r2SCAN meta-GGA predicts that Al₃Co₄Ti [I4/mmm, no. 139] has a d(log moment)/d(log volume) of 2.55 and a hydrostatic bulk modulus of 175 GPa.
r²SCAN+rVV10 gives FeOTe [Pmma, no. 51] a d(log moment)/d(log volume) of 0.05 and a hydrostatic bulk modulus of 82.5 GPa.